Simulation summary

Crystal	Symmetry	Method	Result
triclinic VFeO4	P-1, no. 2	r²SCAN+U	thermal-conductivity-weighted median phonon mean free path Λ50 at 300 K (Boltzmann transport, r2SCAN with Hubbard U) 40.1 nm; four-phonon contribution to the total scattering rate of heat-carrying phonons at 300 K (BTE, r2SCAN+U) 14.6 %
Cu2Sr3O5	Immm, no. 71	r²SCAN+U	thermal-conductivity-weighted median phonon mean free path Λ50 at 300 K (Boltzmann transport, r2SCAN with Hubbard U) 27.4 nm; four-phonon contribution to the total scattering rate of heat-carrying phonons at 300 K (BTE, r2SCAN+U) 4.8 %
CaCrTiP3O12	R3c, no. 161	r²SCAN+U	thermal-conductivity-weighted median phonon mean free path Λ50 at 300 K (Boltzmann transport, r2SCAN with Hubbard U) 4.9 nm; four-phonon contribution to the total scattering rate of heat-carrying phonons at 300 K (BTE, r2SCAN+U) 26.6 %
Ca5Co2Sc2O12	C2	r²SCAN+U	thermal-conductivity-weighted median phonon mean free path Λ50 at 300 K (Boltzmann transport, r2SCAN with Hubbard U) 31.1 nm; four-phonon contribution to the total scattering rate of heat-carrying phonons at 300 K (BTE, r2SCAN+U) 6.9 %
InCrB2O6	R-3, no. 148	r²SCAN+U	thermal-conductivity-weighted median phonon mean free path Λ50 at 300 K (Boltzmann transport, r2SCAN with Hubbard U) 104.9 nm; four-phonon contribution to the total scattering rate of heat-carrying phonons at 300 K (BTE, r2SCAN+U) 3.1 %
TaNi2Nd3O9	P21/c, no. 14	r²SCAN+U	thermal-conductivity-weighted median phonon mean free path Λ50 at 300 K (Boltzmann transport, r2SCAN with Hubbard U) 40.8 nm; four-phonon contribution to the total scattering rate of heat-carrying phonons at 300 K (BTE, r2SCAN+U) 4.7 %
FeS2O6	P-1, no. 2	r²SCAN+U	thermal-conductivity-weighted median phonon mean free path Λ50 at 300 K (Boltzmann transport, r2SCAN with Hubbard U) 20.3 nm; four-phonon contribution to the total scattering rate of heat-carrying phonons at 300 K (BTE, r2SCAN+U) 27.1 %
Sc2Cu2Ge4O13	P21/m, no. 11	r²SCAN+U	thermal-conductivity-weighted median phonon mean free path Λ50 at 300 K (Boltzmann transport, r2SCAN with Hubbard U) 33.3 nm; four-phonon contribution to the total scattering rate of heat-carrying phonons at 300 K (BTE, r2SCAN+U) 20.6 %
MgNiMnF6	P21/c	r²SCAN+U	thermal-conductivity-weighted median phonon mean free path Λ50 at 300 K (Boltzmann transport, r2SCAN with Hubbard U) 28.0 nm; four-phonon contribution to the total scattering rate of heat-carrying phonons at 300 K (BTE, r2SCAN+U) 6.1 %
V2O9P2	Pbcn, no. 60	r²SCAN+U	thermal-conductivity-weighted median phonon mean free path Λ50 at 300 K (Boltzmann transport, r2SCAN with Hubbard U) 59.1 nm; four-phonon contribution to the total scattering rate of heat-carrying phonons at 300 K (BTE, r2SCAN+U) 8.5 %
Ta4Cu2O11	P2/c, no. 13	r²SCAN+U	thermal-conductivity-weighted median phonon mean free path Λ50 at 300 K (Boltzmann transport, r2SCAN with Hubbard U) 3.9 nm; directionally averaged isotopically pure lattice thermal conductivity κ_lat at 300 K from the Boltzmann transport equation with r²SCAN+U 1.57 W/m·K; four-phonon contribution to the total scattering rate of heat-carrying phonons at 300 K (BTE, r2SCAN+U) 21.2 %
MgMnF4	P21/c	r²SCAN+U	thermal-conductivity-weighted median phonon mean free path Λ50 at 300 K (Boltzmann transport, r2SCAN with Hubbard U) 14.3 nm; four-phonon contribution to the total scattering rate of heat-carrying phonons at 300 K (BTE, r2SCAN+U) 10.4 %
HfCrSbO6	P42nm, no. 102	r²SCAN+U	thermal-conductivity-weighted median phonon mean free path Λ50 at 300 K (Boltzmann transport, r2SCAN with Hubbard U) 117.0 nm; four-phonon contribution to the total scattering rate of heat-carrying phonons at 300 K (BTE, r2SCAN+U) 2.9 %
CuAl2O4	I41/amd	r²SCAN+U	thermal-conductivity-weighted median phonon mean free path Λ50 at 300 K (Boltzmann transport, r2SCAN with Hubbard U) 7.9 nm; four-phonon contribution to the total scattering rate of heat-carrying phonons at 300 K (BTE, r2SCAN+U) 9.3 %
HfVO3	Cmcm	r²SCAN+U	thermal-conductivity-weighted median phonon mean free path Λ50 at 300 K (Boltzmann transport, r2SCAN with Hubbard U) 80.4 nm; four-phonon contribution to the total scattering rate of heat-carrying phonons at 300 K (BTE, r2SCAN+U) 3.0 %
FeAlB2O6	R32, no. 155	r²SCAN+U	thermal-conductivity-weighted median phonon mean free path Λ50 at 300 K (Boltzmann transport, r2SCAN with Hubbard U) 53.1 nm; four-phonon contribution to the total scattering rate of heat-carrying phonons at 300 K (BTE, r2SCAN+U) 3.0 %